Computed values

compound; system; functional; remark; result
initially bare monoclinic HfO2(-111), then modified (O replaced by 2 Cl: 0.8 per nm²); recoil ejection of Cl from the surface, kick along the outward normal to the Cl atom, which has 2 Cl-Hf bonds to the surface and lies 0.20 Å below the highest atom, 1.31 nm² cell at 0 K, one trajectory after a recoil of 6.731 eV; r2SCAN molecular dynamics; the fragment may still share charge with the slab where its flight was stopped; spin moment inside the atomic spheres of the chlorine at 80.31 fs 0.00 Bohr magnetons
initially bare TiN(100), then modified (added Cl: 5.6 per nm²); recoil ejection of Cl from the surface, kick along the outward normal to the Cl atom, which has 1 Cl-Ti bond to the surface and is outermost, 0.71 nm² cell at 0 K, one trajectory after a recoil of 4.23 eV; r2SCAN molecular dynamics; -; "spin moment inside the atomic spheres of the chlorine at 12.9 fs 0.00 Bohr magnetons; spin moment inside the atomic spheres of the chlorine at 24.48 fs 0.00 Bohr magnetons; spin moment inside the atomic spheres of the chlorine at 40.99 fs 0.00 Bohr magnetons; spin moment inside the atomic spheres of the chlorine at 60.64 fs 0.22 Bohr magnetons; spin moment inside the atomic spheres of the chlorine at 88.71 fs 0.36 Bohr magnetons"